Compound  Space group  System  Functional  Remark  Result
ZnMg2Te3  Cc  -  HSE06 hybrid DFT  -  average volume per atom 32.1 A^3/atom
Pd5GeSb  P6_3cm  -  r2SCAN meta-GGA  -  computed band gap Eg 0.00 eV
Ni4ScP3  Pnma  wavelength: 633, thickness: 10  r2SCAN, for the best-conducting or the mean polarisation  above a zero of ε1 at 1.64 eV that is too damped to count  first plasmon energy Ep (best-conducting or mean polarisation) 19.97 eV
Ag6(TeO6)(O2)  R-3  (11-23) surface  r2SCAN meta-GGA  -  surface energy per unit area 0.58 J/m2
Au5Mn  Pmmn  -  r2SCAN meta-GGA  -  maximum atomic magnetic moment μ_max 4.33 Bohr magnetons; saturation magnetisation μ_0M_s 0.00 T; magnitude of the spin polarization at the Fermi level 0.00 %; magnetic energy difference ΔE = E_other − EFM (lowest-energy other order) -43 meV per magnetic atom
Tl2Li2GeTe4  C222  -  r2SCAN+rVV10  -  average volume per atom 31.7 A^3/atom
LiY3Te4  I4/mmm  (100) surface  r2SCAN+rVV10  -  work function φ 2.97 eV
InHf  P4/mmm  -  r2SCAN meta-GGA  -  crystallographic density Dx 11.41 g/cc; energy above the lowest-energy combination of other phases -19 meV atom⁻¹; E_coh per atom 4.64 eV/atom; electronic density of states at the Fermi level N(EF) 0.53 per eV per atom